Crystal & Symmetry & System & Theory & Remark & Result \\
\hline
slab model of the monoclinic ZrO$_2$ ($\bar{1}$01) surface (P21/c, free-standing, 8 cation layers) & - & ε$_∥$ = +3% (biaxial), no surface passivation & one-shot HSE06 on r²SCAN+rVV10 orbitals and geometries & not checked against measurements & surface energy (mean of both faces, relative to the equally strained crystal) 1.20 J/m2; energy relative to the bulk monoclinic (P21/c) phase without strain 437.4 meV per cation; energy of the equally strained crystal that it was cut from relative to the bulk monoclinic (P21/c) phase without strain 85.9 meV per cation \\
regular Al-O bond near the interface of Al2O3 on cation-terminated In0.5Ga0.5As(001) & - & 1.3 Å into the amorphous Al2O3 from interface 1, the upper cation-terminated (001) face of In0.5Ga0.5As against Al2O3, total charge 0, reaction: among the atoms of Al-O + H2, a step that breaks Ga-O, O-Al, O-Al and H-H and forms Ga-H, In-O and O-H & HISS & one path at one site in one model; the start differs between HSE06 and r2SCAN; not checked against measurements & energy of the initial state relative to the neutral site alone and H2 in the gas 0.04 eV \\
amorphous In-Ga-Zn oxide (In:Ga:Zn = 3:1:2) & - & O atom (bonded to 1 In, 1 Ga and 2 Zn; 3.91 Å from the defect) at an O vacancy (charge +2; the missing O was bonded to 2 In and 1 Zn; nearest metals Zn at 2.0 Å, In at 2.3 Å, In at 2.6 Å, Ga at 3.2 Å and Zn at 3.3 Å) & HSE06 on r²SCAN geometries & such values missed their lab check; a learned potential made the glass & quadrupole coupling C_Q of ¹⁷O 2.73 MHz \\
aqueous-phase Si–O bond scission by HF + H$_3$O⁺ in the SiO$_2$ model cluster SiF$_3$-OSiF$_3$ & - & associative mechanism, 3 additional explicit waters, preformed etchant complex at 1 mol/L & r²SCAN-D4/SMD//B3LYP-D4 & this method missed its lab check; the change with temperature is unreliable; rough, as its top isn't a saddle & log10 of the Eyring rate per bond in s⁻¹ (80 °C, 1 mol/L of preassociated etchant) 6.3 \\
gas-phase reaction IrBr3 + SiH4 → IrHBr2 + SiH3Br & - & - & PBE0-D3(BJ) & not checked against measurements; a ground state's spin is unsure & reaction enthalpy at 298 K -73.2 kJ/mol; reaction entropy at 298 K and 1 bar 16 J/(mol K) \\
the gas-phase dissociation TaMeCl⁻ → TaCl⁻ + CH3 & - & - & ωB97M-V//ωB97X-D3(BJ) & not checked against measurements; includes a large, rough spin-orbit shift; a ground state's spin is unsure & dissociation energy at 0 K 3.08 eV \\
bare Ru(0001) & - & H2 adsorbed on a full inhibitor layer of methanesulfonic acid (bound by MeSO3H → CH3SO3* + ½ H2; 5.7 per nm²), 1.57 nm² cell & transition-state theory on optB88-vdW//r²SCAN+rVV10 & r2SCAN+rVV10 missed its lab check on layers' densities and losses; the reference surface relaxed to a lower form & Arrhenius activation energy of molecular desorption (250 °C) 0.46 eV; log10 of the rate constant of molecular desorption in s⁻¹ (150 °C) 9.3; log10 of the rate constant of molecular desorption in s⁻¹ (250 °C) 10.4; log10 of the rate constant of molecular desorption in s⁻¹ (350 °C) 11.1; log10 of the rate constant of molecular desorption in s⁻¹ (450 °C) 11.6 \\
the gas-phase reaction CrO2(NH2)2 → CrO2(NH2) + NH2 & - & - & a collision-limit estimate on ωB97M-V//PBE0-D3(BJ) & not checked against measurements; unsure, as CCSD(T) disagrees & log10 of an upper bound on the high-pressure rate constant in s⁻¹ (200 °C) -8.4; log10 of an upper bound on the high-pressure rate constant in s⁻¹ (300 °C) -3.8; log10 of an upper bound on the high-pressure rate constant in s⁻¹ (400 °C) -0.6 \\
rutile GeO$_2$ & P4$_2$/mnm & Hf$_{Ge}$, neutral, defect concentration 1 × 10²⁰ cm⁻³ & r²SCAN + T-matrix and Boltzmann transport & this method missed its lab check & lattice thermal conductivity at 300 K (perpendicular to c) 31.4 W/(m K); lattice thermal conductivity at 300 K (along c) 50.0 W/(m K) \\
a-Si$_3$N$_4$ surface bearing 4.3 NH$_2$ groups and 4.3 NH groups per nm² & - & reaction N-H* + Hf(NMe2)4 → N-Hf(NMe2)3* + HNMe2 (Hf(NMe2)4 = tetrakis(dimethylamido)hafnium) at a full inhibitor layer of pivalic acid (bound by tBuCOOH + NH2* → C5H9O2* + NH3; 3.4 per nm²), less one molecule per cell,, 1.16 nm² supercell & r²SCAN+rVV10 & one patch of a glass that a learned potential made; the slab has a lower form & reacting H-N distance at the transition state (shorter of two) 1.04 Å; reacting H-N distance at the transition state (longer of two) 2.01 Å; reacting Hf-N distance at the transition state (shortest of 3) 2.27 Å; reacting Hf-N distance at the transition state (longest of 3) 4.06 Å \\
tellurium grain-boundary diffusion along the CSL Σ5 (210)[001] symmetric tilt boundary in face-centred cubic silver & - & - & RPBE & the same calculation in r2SCAN missed its lab check; may depend on the cell's width & migration barrier of the pair of substitutional Te and a vacancy on Ag sites (along [001]) 0.41 eV \\
gas-phase dissociative electron attachment e⁻ + GaMe2(O2CH) → GaMe(O2CH)⁻ + CH3 & - & - & B2GP-PLYP-D3(BJ)//ωB97X-D3(BJ) & not checked against measurements & thermochemical threshold energy at 0 K 1.70 eV \\
gaseous TaCl4 & - & name: tantalum tetrachloride & ωB97M-V//ωB97X-D3(BJ) & a ground state's spin is unsure & change in the anion's energy on relaxing from the neutral's geometry -0.29 eV \\
beta-Ga$_2$O$_3$ & - & H interstitial migration, path: the lowest for long-range travel along one line, charge +1 & r²SCAN & not checked against measurements & migration barrier 0.34 eV; migration volume (positive if pressure raises the barrier) -2.6 Å³; slope of the migration barrier with tensile biaxial strain in the (001) plane 18 meV/%; slope of the migration barrier with tensile strain under uniaxial stress along [100] 8 meV/% \\
single Ru adatom on Mo(110)-(2×1)-O with 0.5 ML of O in threefold hollow sites & - & - & rev-vdW-DF2 & the same calculation in r2SCAN+rVV10 missed its lab check on metal adatoms; the adatom is metastable, as it's lower once it enters or rearranges the surface & adsorption energy from the free atom (negative if bound) -5.262 eV \\
SiH(NMe2)3 adsorbed on fluorinated monoclinic HfO2(-111), with 18.3 F per nm² & - & adsorbed without dissociation, 0.76/nm² & r²SCAN+rVV10 & not checked against measurements; the surface is metastable, as it has a lower form; a bond of the surface opens & adsorption energy (negative if bound) -1.62 eV \\
reaction N2* → 2 N* on Al-terminated γ-TiAl(110) & - & - & rev-vdW-DF2 & not checked against measurements & reaction energy (each species adsorbed separately) -2.95 eV \\
the gas-phase dissociative ionization e⁻ + SnH2(CO) → SnH2 + CO⁺ + 2 e⁻ & - & - & CCSD(T)//ωB97X-D3(BJ) & not checked against measurements & thermochemical threshold energy at 0 K 14.38 eV \\
tetragonal polymorph of Hf$_{0.5}$Zr$_{0.5}$O$_2$ (P42/nmc) with germanium replacing 9.38% of the host cations & - & unstressed, disorder represented by a single Zr$_{15}$Hf$_{14}$Ge$_3$O$_{64}$ quasirandom cell & LDA & the same calculation in r2SCAN+rVV10 missed its lab check; functionals disagree widely & mean static permittivity (at fixed strain) 30.8; lowest principal static permittivity (at fixed strain) 27.0; middle principal static permittivity (at fixed strain) 29.0; highest principal static permittivity (at fixed strain) 36.4 \\
gaseous InMe2(acac) & - & name: (acetylacetonato)dimethylindium & r²SCAN-D4//ωB97X-D3(BJ) & not checked against measurements & vertical ionization energy 7.96 eV; adiabatic ionization energy 7.79 eV; adiabatic electron affinity 0.31 eV; anion vertical detachment energy 0.66 eV \\
pristine W(110) & - & surface W atom (bonded to H and 10 W, and to C of the adsorbate; level with the adsorbate-free surface's top heavy atom) beside intact adsorbed pyridine, adsorbed at a surface density of 0.88 × 10¹⁴ per cm² & r²SCAN+rVV10 & - & bond length W-H 2.22 Å; shortest bond length W-W 2.68 Å; longest bond length W-W 3.18 Å; bond length W-C (to the adsorbate) 2.42 Å \\
vacancy of Sn beside a vacancy of S in free-standing monolayer 1T-SnS2 & - & - & dielectric-dependent range-separated hybrid r²SCAN & one charge is never the lowest in HSE06 (negative U); such values missed their lab check & transition level above valence band (+2/+1) 1.62 eV; transition level below conduction band (+2/+1) 1.96 eV; transition level relative to the vacuum level (+2/+1) -6.40 eV; transition level above valence band (+1/0) 1.52 eV; transition level below conduction band (+1/0) 2.06 eV; transition level relative to the vacuum level (+1/0) -6.50 eV \\
bixbyite In2O3 & Ia-3 & Hf on In's site next to interstitial O, charge +1, C1 symmetry, local vibrational mode: the 2nd highest of 2, an asymmetric Hf-O-In stretch & PBEsol at r²SCAN's lattice & its lab check passed, but had no case like this; may lie within the host's longitudinal optical band & harmonic wavenumber 646 cm-1 \\
the gas-phase reaction GeCl3(OtBu) → GeCl3 + OtBu & - & - & PBE0-D3(BJ) & - & Ge-O distance to the leaving ligand in the reactant 1.729 Å; total Wiberg-Mayer bond order to the leaving ligand 0.84; relaxed force constant of the bond that breaks 431 N/m; Bader charge on the leaving ligand in the reactant -0.56 e; electronic dissociation energy to unrelaxed fragments 359 kJ/mol \\